DFT results

Compound & Symmetry & System & Functional & Remark & Result \\
\hline
EuO & - & (110) slab, thickness of about 9 Å, with substitution of the outermost Eu by Gd & GGA-PBEsol & - & magnetic moment 3.55 μB per atom \\
BiSb3S3Te3 & Cm & two-dimensional structure, 2 ML & DFT-LDA & doubtful & ionisation energy 4.62 eV \\